Calculated properties

According to DFT (r2SCAN), hexagonal AlZnZr (P-6m2) has a compression modulus of 117 GPa.
According to DFT (r2SCAN), Rh5Zn2Al (I4/mmm) has a plasma frequency of 4.37 eV, a r.m.s. Fermi speed of 3.90 ×10⁵ m/s, an interconnect figure of merit ρλ of 10.7 ×10⁻¹⁶ Ω m², a lowest free-carrier plasma energy of 3.82 eV, a plasma frequency along the direction where it is highest of 4.62 eV and a ρ × λ (best axis) of 9.87 ×10⁻¹⁶ Ω m².
According to r2SCAN+U+rVV10, NaMoCl6 (P42/m) has a Mo quadrupolar coupling constant C_Q (absolute value) of 7.40 MHz and a max. NQR freq. (Mo) of 2.21 MHz.
At the DFT (r2SCAN) level, SrZnSn (P63/mmc) shows an E_f of -0.62 eV atom⁻¹.
According to r2SCAN+rVV10, trigonal GaInSSe (P-3m1) has a B/G ratio of 1.73, a v_l of 3.41 km s⁻¹, a S-wave velocity V_S of 1.95 km s⁻¹, an average acoustic velocity of 2.17 km s⁻¹, a Debye temperature T_D of 219 K and a minimal lattice thermal conductivity (k_min) of 0.47 W m⁻¹ K⁻¹.
According to DFT (r2SCAN), Ca4Ag3F12 (Im-3) has a C11 of 112 GPa, a C12 of 49.4 GPa and a C44 of 16.3 GPa.
According to DFT (r2SCAN), Pb2ZnNpO8 (Cmmm) has an E above hull of 61 meV/atom, a cohesive energy (E_coh) of 4.56 eV atom⁻¹, a theoretical density of 8.64 g cm⁻³ and a DFT+SOC formation energy of -1.691 eV atom⁻¹.
According to DFT (r2SCAN), orthorhombic Ge2Zr (Fddd) has a Ge–Ge nearest-neighbor distance of 2.72 Å and a Zr–Ge nearest-neighbor distance of 2.76 Å.
According to r2SCAN+rVV10 shifted to the HSE06 gap, orthorhombic BrIn5Se5 (Pmn21) has a refractive index in the long-wavelength limit of 3.01, a clamped-ion dielectric permittivity ε(∞) of 9.06, a n(589 nm) of 3.47, an optical anisotropy Δn in the long-wavelength limit of 0.099, a birefringence Δn at 589 nm of 0.173 and a direct optical absorption onset E_onset at 1 μm⁻¹ of 1.34 eV.
According to r2SCAN shifted to the HSE06 gap, hexagonal AuH3NaRb (P63/mmc) has an ordinary-ray index of refraction at a wavelength of 589 nm of 2.12 and a refractive index at 589 nm for light polarized along c of 1.90.
According to DFT (r2SCAN), La3YMg2 (P2/m) has a V/N of 33.3 Å³ per atom.
According to DFT (r2SCAN), rhombohedral Al2Au4CaSc (R-3m) has a mean Bader basin volume V_Bader of Ca of 13.2 Å3, a mean Bader basin volume V_Bader of Sc of 10.3 Å3, a mean Bader basin volume V_Bader of Au of 27.7 Å3 and a mean Bader basin volume V_Bader of Al of 9.9 Å3.
According to r2SCAN+U, monoclinic CrLi4O6V (C2) has an E_f of -2.39 eV atom⁻¹.
At the DFT (r2SCAN) level, tetragonal Al4InRhY (P4/mmm) shows a plasma frequency of 4.71 eV, a r.m.s. Fermi speed of 8.04 ×10⁵ m/s, an interconnect figure of merit ρλ of 18.6 ×10⁻¹⁶ Ω m², a lowest free-carrier plasma energy of 3.38 eV, a plasma frequency along the direction where it is highest of 5.25 eV and a ρ × λ (best axis) of 15.2 ×10⁻¹⁶ Ω m².
According to DFT (r2SCAN), rock-salt NbC (Fm-3m) has an unscreened plasma energy of the conduction electrons of 7.66 eV, a lowest volume plasmon energy E_p of 17.87 eV, a −ε′/ε″ (633 nm) of 0.20, a solar absorptance of an opaque sample of 38 %, a VLT (10 nm film) of 41 % and an average interband ε₂ between 800 and 2500 nm of 14.
At the r2SCAN+rVV10 shifted to the HSE06 gap level, C15H12CoN6O3 (P-1) shows a n (λ = 589 nm, E at 40° to a) of 1.48, a n(589 nm) at 15° from c of 1.87 and a n (λ = 589 nm, E at 44° to b) of 1.91.